First-principles data

| formula | symmetry | system | theory | remark | result |
|---|---|---|---|---|---|
| TiGeSe | P4/nmm | uniaxially strained by +1% along [100], zero transverse strain | DFT-PBEsol | - | strain energy 0.869 meV/atom; uniaxial stress σ (positive in tension) 2.218 GPa |
| zirconium triselenide (ZrSe3) | Cmcm | -1% isotropic strain within the (010) plane | r2SCAN+D3(BJ) | - | strain energy 2.089 meV/atom; ⟨σ∥⟩ (tension positive) -1.348 GPa |
| SnGeSe2 | C2/m | +2% uniaxial strain along [0001], other dimensions held | TM | - | strain energy 2.422 meV/atom; uniaxial stress σ (positive in tension) 1.805 GPa |
| elemental silicon-III | - | uniaxial [110] strain of +3% | DFT-r2SCAN | - | strain energy 8.712 meV/atom; uniaxial stress σ (positive in tension) 5.027 GPa |
| C6H6N4O2 | P-1 | +1.5% biaxial strain in the (001) plane | r2SCAN+D3(BJ) | - | strain energy 0.387 meV/atom; ⟨σ∥⟩ (tension positive) 0.369 GPa |
| Pd5Ti3 | P4/mmm | uniaxial [100] strain of +2.4% | PET-OMat-S (machine-learned potential) | - | strain energy 0.348 meV/atom; uniaxial stress σ (positive in tension) 0.301 GPa |
| In12C2P3N | P1 | -1.2% biaxial strain in the (001) plane | MACE-MPA-0 (machine-learned potential) | - | strain energy 1.039 meV/atom; ⟨σ∥⟩ (tension positive) -0.652 GPa |
| Ni2Co4WMo | Cmmm | -2.4% isotropic strain within the (010) plane | MACE-MPA-0 (machine-learned potential) | - | strain energy 22.20 meV/atom; ⟨σ∥⟩ (tension positive) -13.42 GPa |
| zinc(II) sulfide (ZnS) | P3m1 | -0.8% isotropic strain within the (11-20) plane | Stillinger-Weber (force field) | - | strain energy 0.797 meV/atom; ⟨σ∥⟩ (tension positive) -0.850 GPa |
| Pt2Co | I4/mmm | (001) biaxial strain, ε∥ = +2%, ε⊥ = 0 | DFT-PBEsol | doubtful | strain energy 19.80 meV/atom |
| Zn3P2O8 | P-1 | uniaxially strained by -2.25% along [010], zero transverse strain | MACE-MPA-0 (machine-learned potential) | - | strain energy 2.364 meV/atom; uniaxial stress σ (positive in tension) -2.876 GPa |
| Al2NP | R3m | +1.6% isotropic strain within the (10-10) plane | r2SCAN+D3(BJ) | - | strain energy 6.246 meV/atom; ⟨σ∥⟩ (tension positive) 4.199 GPa |
| PbAgSeF | P4/nmm | -2% isotropic strain within the (001) plane | PET-OMAD-S (machine-learned potential) | - | strain energy 4.378 meV/atom; ⟨σ∥⟩ (tension positive) -1.811 GPa |
| GaAl4As5 | I-4m2 | +1% uniaxial strain along [110] | GFN1-xTB (tight binding) | - | strain energy 0.340 meV/atom; uniaxial stress σ (positive in tension) 0.512 GPa |
| In2TeSe | Fmmm | -2.25% biaxial strain in the (010) plane | DFT-PBEsol | - | strain energy 6.730 meV/atom; ⟨σ∥⟩ (tension positive) -1.621 GPa |
| Sn3Au3CuAg | P3m1 | (10-10) biaxial strain, ε∥ = +3%, ε⊥ = 0 | PET-OMat-S (machine-learned potential) | - | strain energy 18.78 meV/atom; ⟨σ∥⟩ (tension positive) 4.240 GPa |
| Pb2Zr3O8 | C2/m | +1.5% biaxial strain in the (010) plane, other dimensions held | DFT-r2SCAN | - | strain energy 2.982 meV/atom; ⟨σ∥⟩ (tension positive) 2.217 GPa |
| SbAs5S3Se6 | Cm | uniaxial [100] strain of +1.5% | rev-vdW-DF2 | - | strain energy 1.347 meV/atom; uniaxial stress σ (positive in tension) 1.282 GPa |
| Na2AgTl3S6 | C2/m | +0.75% biaxial strain in the (001) plane | DFT-PBEsol | - | strain energy 0.715 meV/atom; ⟨σ∥⟩ (tension positive) 0.711 GPa |
| antimony(III) sulfide (Sb2S3) | - | two-dimensional crystal, uniaxial strain of -0.8% parallel to the shortest primitive vector | DFT-r2SCAN | - | strain energy 0.443 meV/atom; uniaxial stress (tension positive) -0.376 N/m |
| AlInTi2 | P4/mmm | -1.6% isotropic strain within the (100) plane | MACE-MPA-0 (machine-learned potential) | - | strain energy 6.382 meV/atom; ⟨σ∥⟩ (tension positive) -3.709 GPa |
| Al3In4Sb7 | R3m | -1.5% isotropic strain within the (0001) plane | DFT-r2SCAN | - | strain energy 4.955 meV/atom; ⟨σ∥⟩ (tension positive) -1.649 GPa |
| anti-K2NiF4-type K4OBr2 | - | uniaxial [110] strain of +3% | PET-MAD-S 1.6 (machine-learned potential) | - | strain energy 1.693 meV/atom; uniaxial stress σ (positive in tension) 0.592 GPa |
| B3 beryllium telluride | - | +0.8% isotropic strain within the (111) plane | CHGNet 0.3.0+D3(BJ) (machine-learned potential) | - | strain energy 1.451 meV/atom; ⟨σ∥⟩ (tension positive) 1.198 GPa |